First-principles data

DFT-r2SCAN predicts that the 193Ir Mössbauer spectrum of Cr2NiIr in P4/mmm has a δIS (Ir, rel. to Ir metal) of 1.53 mm/s. DFT-r2SCAN predicts that the 193Ir Mössbauer spectrum of Y6IrSi2 in P-62m has a δIS (Ir, rel. to Ir metal) of 2.15 mm/s.